formula & case & theory & remark & result \\
\hline
bare (111) face of Pt & one impact of a neutral 4 eV Xe atom, angle to normal: 45°, impact parameters: 1.69 Å and 0.41 Å (two top-layer Pt atoms), slab temperature: 0 K, depth origin: topmost host atom, positive downward & r2SCAN molecular dynamics & one trajectory, not a mean & projectile kinetic energy at 1.3 fs 4.06 eV; projectile kinetic energy at 27.2 fs 4.10 eV; projectile kinetic energy at 53.7 fs 4.11 eV; projectile kinetic energy at 80.2 fs 4.03 eV; projectile kinetic energy at 107.3 fs 3.53 eV; projectile kinetic energy at 131 fs 2.35 eV \\
fluorinated (-111) surface of monoclinic HfO$_2$ with 18.3 fluorine atoms per square nanometer & one impact of a neutral 25 eV Ar atom, incident along the normal, aimed at a point 0.1 Å from the highest atom, which is F, on a line that passes 0.08 Å from F 1.8 Å above the top and 0.69 Å from Hf at the top, slab at 0 K, depths below the host's highest atom, negative above it & r2SCAN molecular dynamics & the total energy wasn't well conserved; one trajectory, not a mean & projectile kinetic energy at 1.2 fs 25.00 eV; projectile kinetic energy at 7.1 fs 24.85 eV; projectile kinetic energy at 13.1 fs 22.84 eV; projectile kinetic energy at 19.9 fs 10.86 eV; projectile kinetic energy at 21.6 fs 7.26 eV; projectile kinetic energy at 55.3 fs 0.37 eV \\
bare (111) face of Cu & one impact of a neutral 25 eV H atom, launched straight down at a 0 K slab, toward a spot 0.1 Å from the highest Cu atom, on a line 0.10 Å from a top Cu and 1.36 Å from another Cu 2.1 Å below the top, depths counted down from the highest host atom, negative values lying above it & r2SCAN molecular dynamics & the pseudopotentials make the closest collision's repulsion too high; one trajectory, not a mean; leaves out the loss to the electrons, which may be larger & projectile kinetic energy at 5.3 fs 25.51 eV; projectile kinetic energy at 6.2 fs 24.45 eV \\
Cl-covered Si$_{0.5}$Ge$_{0.5}$(100)(2×1) (two Cl per dimer, one on each atom) & one impact of a neutral 25 eV Ar atom, incident along the normal, on a line that passes 0.53 Å from Cl 2.0 Å above the top and 1.22 Å from Ge at the top, slab at 0 K, depths below the host's highest atom, negative above it & r2SCAN molecular dynamics & one trajectory, not a mean & projectile kinetic energy at 1.2 fs 25.01 eV; projectile kinetic energy at 7.1 fs 24.93 eV; projectile kinetic energy at 13 fs 24.00 eV; projectile kinetic energy at 19.3 fs 18.32 eV; projectile kinetic energy at 25.7 fs 6.99 eV; projectile kinetic energy at 29.6 fs 4.09 eV \\
clean Si(100)-p(2×2) with buckled dimers & one impact of a neutral 5 eV Cl atom, launched straight down at a 0 K slab, toward a spot 0.1 Å from the highest Si atom, on a line 0.10 Å from a top Si and 1.82 Å from another Si 1.4 Å below the top, depths counted down from the highest host atom, negative values lying above it & r2SCAN molecular dynamics & one trajectory, not a mean & projectile kinetic energy at 109.2 fs 0.47 eV; projectile kinetic energy at 148.2 fs 0.33 eV; projectile kinetic energy at 205 fs 1.83 eV; projectile kinetic energy at 245.8 fs 1.47 eV; projectile kinetic energy at 269.8 fs 1.08 eV; projectile kinetic energy at 329.8 fs 0.58 eV \\
Mo(110), with half a layer of O in threefold hollows (2×1) & one impact of a neutral 25 eV Ar atom, incident at 90° to the surface plane, undeflected path 0.72 Å from O and 0.97 Å from Mo, respectively 1.1 Å above and 0.1 Å below the highest host atom, depth positive below that atom, target temperature 0 K & r2SCAN molecular dynamics & one trajectory, not a mean & projectile kinetic energy at 46.3 fs 2.99 eV; projectile kinetic energy at 60.9 fs 4.26 eV; projectile kinetic energy at 74.8 fs 4.53 eV; projectile kinetic energy at 88.6 fs 4.58 eV; projectile kinetic energy at 102.4 fs 4.58 eV \\
bare (110) face of W & one impact of a neutral 5 eV F atom, launched straight down at a 0 K slab, toward a spot 0.1 Å from the highest W atom, on a line 0.10 Å from a top W and 1.48 Å from another W 2.1 Å below the top, depths counted down from the highest host atom, negative values lying above it & r2SCAN molecular dynamics & the total energy wasn't well conserved; one trajectory, not a mean & projectile kinetic energy at 41.4 fs 5.57 eV \\
graphite(0001) slab & one impact of a neutral 5 eV Ar atom, angle to normal: 60°, impact parameters: 1.74 Å and 1.03 Å (two top-layer C atoms), slab temperature: 0 K, depth origin: topmost host atom, positive downward & r2SCAN molecular dynamics & the total energy wasn't well conserved; one trajectory, not a mean & projectile kinetic energy at 1.3 fs 5.03 eV; projectile kinetic energy at 15.6 fs 5.00 eV; projectile kinetic energy at 28.6 fs 4.89 eV; projectile kinetic energy at 41.6 fs 4.50 eV; projectile kinetic energy at 57.2 fs 3.79 eV; projectile kinetic energy at 72.8 fs 3.54 eV \\